Calculated properties

Formula  Case  Functional  Remark  Dissociation energy at 0 K [eV]
the gas-phase dissociation c-C4H6F2 → C4H5F2 (SMILES FC1(F)[CH]CC1) + H  parent molecule: 1,1-difluorocyclobutane  PBE0-D3(BJ)//ωB97X-D3(BJ)  not checked against measurements  4.12
gas-phase dissociation TaMe4 → TaMe3 + CH3  -  B2GP-PLYP-D3(BJ)//ωB97X-D3(BJ)  not checked against measurements; a structure keeps a stray imaginary mode; a ground state's spin is unsure  3.04